{"formula": "TaN", "sg": "P63mc", "xc": "r2SCAN", "energy of formation [eV/atom]": -0.90, "expt.": "TaN (phase not stated): formation enthalpy = -58.2 kcal/mol (298 K)"}
{"formula": "Ba2FeO6W double perovskite", "sg": "Fm-3m, no. 225", "case": "-1% (001) biaxial strain", "xc": "PBEsol", "net moment [μB/atom]": 0.40}